DFT results

Task: estimate the r²SCAN result for VPt6Ag (space group P4/mmm).
Answer: 3d-projected local density of states at the Fermi level per eV per vanadium atom 1.72, 5d-projected local density of states at the Fermi level per eV per platinum atom 0.97 and 4d-projected local density of states at the Fermi level per eV per silver atom 0.17

Task: estimate the r²SCAN result for CaMgZn (space group P21/c).
Answer: 3d-projected local density of states at the Fermi level per eV per calcium atom 0.68 and 3d-projected local density of states at the Fermi level per eV per zinc atom 0.006

Q: What does r²SCAN give for La4RuZn intermetallic (space group C2/c, No. 15)?
A: The 5d-projected local density of states at the Fermi level per eV per lanthanum atom is 1.17, the 4f-projected local density of states at the Fermi level per eV per lanthanum atom is 0.10, the 4d-projected local density of states at the Fermi level per eV per ruthenium atom is 0.25 and the 3d-projected local density of states at the Fermi level per eV per zinc atom is 0.021.

Task: estimate the r²SCAN result for Sc3Co8Zn intermetallic (space group R3m, No. 160).
Answer: 3d-projected local density of states at the Fermi level per eV per scandium atom 0.46, 3d-projected local density of states at the Fermi level per eV per cobalt atom 1.07 and 3d-projected local density of states at the Fermi level per eV per zinc atom 0.011

Task: estimate the r²SCAN result for YIrGaAl4 (space group P4/mmm).
Answer: 4d-projected local density of states at the Fermi level per eV per yttrium atom 0.37, 5d-projected local density of states at the Fermi level per eV per iridium atom 0.21, 4s-projected local density of states at the Fermi level per eV per gallium atom 0.008, 4p-projected local density of states at the Fermi level per eV per gallium atom 0.18 and 3p-projected local density of states at the Fermi level per eV per aluminum atom 0.15

Task: estimate the r²SCAN result for vanadium manganese boride (VMnB) (space group P-62m, No. 189).
Answer: 3d-projected local density of states at the Fermi level per eV per vanadium atom 0.26, 3d-projected local density of states at the Fermi level per eV per manganese atom 0.50 and 2p-projected local density of states at the Fermi level per eV per boron atom 0.058

Task: estimate the r²SCAN result for AuBe5-type Ni5Hf.
Answer: 5d-projected local density of states at the Fermi level per eV per hafnium atom 0.29 and 3d-projected local density of states at the Fermi level per eV per nickel atom 0.72

Task: estimate the r²SCAN result for lanthanum iridium germanide (LaIr2Ge4) (space group Pnma, No. 62).
Answer: 5d-projected local density of states at the Fermi level per eV per lanthanum atom 0.25, 4f-projected local density of states at the Fermi level per eV per lanthanum atom 0.072, 5d-projected local density of states at the Fermi level per eV per iridium atom 0.25, 4s-projected local density of states at the Fermi level per eV per germanium atom 0.039 and 4p-projected local density of states at the Fermi level per eV per germanium atom 0.20

Task: estimate the r²SCAN result for lanthanum yttrium magnesium carbide (La2YMgC) (space group P4/mmm, No. 123).
Answer: 5d-projected local density of states at the Fermi level per eV per lanthanum atom 1.12, 4f-projected local density of states at the Fermi level per eV per lanthanum atom 0.084, 4d-projected local density of states at the Fermi level per eV per yttrium atom 0.75 and 2p-projected local density of states at the Fermi level per eV per carbon atom 0.36

Task: estimate the r²SCAN result for Sr2CaMg2 intermetallic (space group P4/mbm, No. 127).
Answer: 4d-projected local density of states at the Fermi level per eV per strontium atom 1.17 and 3d-projected local density of states at the Fermi level per eV per calcium atom 0.64

Task: estimate the r²SCAN result for LaRhAg2 intermetallic (space group I4/mmm, No. 139).
Answer: 5d-projected local density of states at the Fermi level per eV per lanthanum atom 0.30, 4f-projected local density of states at the Fermi level per eV per lanthanum atom 0.033, 4d-projected local density of states at the Fermi level per eV per rhodium atom 0.12 and 4d-projected local density of states at the Fermi level per eV per silver atom 0.011

Q: What does r²SCAN give for zinc indium fluoride (Zn2In2F7) (space group C2/m, No. 12)?
A: The 3d-projected local density of states at the Fermi level per eV per zinc atom is 0.002, the 5s-projected local density of states at the Fermi level per eV per indium atom is 0.63, the 5p-projected local density of states at the Fermi level per eV per indium atom is 0.045 and the 2p-projected local density of states at the Fermi level per eV per fluorine atom is 0.047.

Q: What does r²SCAN give for Mg6Cu2In (space group Immm)?
A: The 3d-projected local density of states at the Fermi level per eV per copper atom is 0.050, the 5s-projected local density of states at the Fermi level per eV per indium atom is 0.077 and the 5p-projected local density of states at the Fermi level per eV per indium atom is 0.47.

Q: What does r²SCAN give for SnRhNiLaP (space group P4/nmm, No. 129)?
A: The 5d-projected local density of states at the Fermi level per eV per lanthanum atom is 0.66, the 4f-projected local density of states at the Fermi level per eV per lanthanum atom is 0.11, the 3d-projected local density of states at the Fermi level per eV per nickel atom is 0.62, the 4d-projected local density of states at the Fermi level per eV per rhodium atom is 0.58, the 5s-projected local density of states at the Fermi level per eV per tin atom is 0.079 and the 5p-projected local density of states at the Fermi level per eV per tin atom is 0.30.

Task: estimate the r²SCAN result for Zr5FePb3 intermetallic (space group P63/mcm, No. 193).
Answer: 4d-projected local density of states at the Fermi level per eV per zirconium atom 0.90, 3d-projected local density of states at the Fermi level per eV per iron atom 0.39, 6s-projected local density of states at the Fermi level per eV per lead atom 0.007 and 6p-projected local density of states at the Fermi level per eV per lead atom 0.12

Task: estimate the r²SCAN result for lanthanum ruthenium gallium boride (La2Ru2Ga2B) (space group C2/m, No. 12).
Answer: 5d-projected local density of states at the Fermi level per eV per lanthanum atom 0.79, 4f-projected local density of states at the Fermi level per eV per lanthanum atom 0.075, 4d-projected local density of states at the Fermi level per eV per ruthenium atom 0.51, 4s-projected local density of states at the Fermi level per eV per gallium atom 0.050, 4p-projected local density of states at the Fermi level per eV per gallium atom 0.50 and 2p-projected local density of states at the Fermi level per eV per boron atom 0.25

Task: estimate the r²SCAN result for strontium lanthanum ruthenium oxide (SrLaRu2O6) (space group Pmn21, No. 31).
Answer: 4d-projected local density of states at the Fermi level per eV per strontium atom 0.027, 5d-projected local density of states at the Fermi level per eV per lanthanum atom 0.051, 4f-projected local density of states at the Fermi level per eV per lanthanum atom 0.028, 4d-projected local density of states at the Fermi level per eV per ruthenium atom 1.17 and 2p-projected local density of states at the Fermi level per eV per oxygen atom 0.14

Q: What does r²SCAN give for Ta2RhAu intermetallic (space group I4/mmm, No. 139)?
A: The 5d-projected local density of states at the Fermi level per eV per tantalum atom is 0.73, the 4d-projected local density of states at the Fermi level per eV per rhodium atom is 0.57 and the 5d-projected local density of states at the Fermi level per eV per gold atom is 0.14.

Task: estimate the r²SCAN result for Y3RhAu2In3 intermetallic (space group P-62m, No. 189).
Answer: 4d-projected local density of states at the Fermi level per eV per yttrium atom 0.70, 4d-projected local density of states at the Fermi level per eV per rhodium atom 0.50, 5d-projected local density of states at the Fermi level per eV per gold atom 0.059, 5s-projected local density of states at the Fermi level per eV per indium atom 0.026 and 5p-projected local density of states at the Fermi level per eV per indium atom 0.49

Q: What does r²SCAN give for ScHfRu2 intermetallic (space group P4/mmm, No. 123)?
A: The 3d-projected local density of states at the Fermi level per eV per scandium atom is 0.31, the 5d-projected local density of states at the Fermi level per eV per hafnium atom is 0.34 and the 4d-projected local density of states at the Fermi level per eV per ruthenium atom is 0.26.

Q: What does r²SCAN give for Sr3PtAu3 intermetallic (space group C2/m, No. 12)?
A: The 4d-projected local density of states at the Fermi level per eV per strontium atom is 0.40, the 5d-projected local density of states at the Fermi level per eV per platinum atom is 0.20 and the 5d-projected local density of states at the Fermi level per eV per gold atom is 0.049.

Q: What does r²SCAN give for IrCuAl2 (space group Cmme)?
A: The 5d-projected local density of states at the Fermi level per eV per iridium atom is 0.14, the 3d-projected local density of states at the Fermi level per eV per copper atom is 0.008 and the 3p-projected local density of states at the Fermi level per eV per aluminum atom is 0.050.

Q: What does r²SCAN give for Au2GeBi (space group Pmmn)?
A: The 5d-projected local density of states at the Fermi level per eV per gold atom is 0.099, the 4s-projected local density of states at the Fermi level per eV per germanium atom is 0.065, the 4p-projected local density of states at the Fermi level per eV per germanium atom is 0.47, the 6s-projected local density of states at the Fermi level per eV per bismuth atom is 0.020 and the 6p-projected local density of states at the Fermi level per eV per bismuth atom is 0.53.

Task: estimate the r²SCAN result for ZrPdGa2 (space group Cmcm).
Answer: 4d-projected local density of states at the Fermi level per eV per zirconium atom 1.04, 4d-projected local density of states at the Fermi level per eV per palladium atom 0.30, 4s-projected local density of states at the Fermi level per eV per gallium atom 0.038 and 4p-projected local density of states at the Fermi level per eV per gallium atom 0.18